crystal  symmetry  case  functional  remark  result
SnGeS4  I-4  (001) surface  r2SCAN+rVV10  perhaps lowered by a distortion  surface energy γ 0.6 J m-2
NaBa$_4$Al$_2$B$_8$O$_{18}$Br$_3$(110)  P4$_2$nm, #102  -  r2SCAN meta-GGA  -  ionization potential (IP) 6.5 eV
Hf2GaN  P63/mmc  (20-21) surface  r2SCAN meta-GGA  -  surface energy γ 1.8 J m-2
Sc$_3$SiS$_2$(103)  Immm, #71  -  r2SCAN meta-GGA  -  surface energy γ 0.7 J m-2
SrNb$_2$O$_4$  Pbcm, #57  -  the study of doping limits (r2SCAN, against HSE06's band edges)  -  n-type Fermi-level pinning position below the conduction band edge 0.36 eV; VBM-referenced Fermi energy at the hole-doping limit -1.84 eV; min(n-type doping limit below CBM, p-type doping limit above VBM) -1.84 eV
Sc$_4$AsTe$_3$  Cmmm, #65  -  r2SCAN+rVV10, from the elastic constants  -  polycrystalline longitudinal sound velocity 4.86 km/s; S-wave velocity V$_S$ of the polycrystalline aggregate 2.78 km/s; elastic Debye temperature 314 K
double perovskite Nd$_2$MgTiO$_6$  -  -  r2SCAN meta-GGA  4f moments left out  magnetic moment per atom 0.0 Bohr magnetons per atom
Sn8Te7S  R3m  -  HSE06 hybrid DFT  -  computed bandgap energy 0.0 eV
Pr$_2$BiTe  I4$_1$/amd, #141  -  r2SCAN+rVV10  -  cell volume per atom 34 Å³ per atom
Lu15InV16O64  I-4m2  -  HSE06 hybrid DFT  -  computed E$_g$ (with SOC) 4.49 eV
Ti4CN3  R-3m  -  GGA-PBEsol  -  cell volume per atom 9 Å³ per atom
NiAs-type MgTe  P6$_3$/mmc, #194  substitutional sodium impurity at the magnesium site (Na$_{Mg}$)  the study of a defect (r2SCAN+rVV10, against HSE06's band edges)  -  defect formation energy for a midgap Fermi level, minimized over the allowed atomic chemical potentials 0.09 eV